First-principles data

TASK gives C10H15N3O8 [P1] (remark: doubtful) an effective mass of electrons of 8.01 mₑ.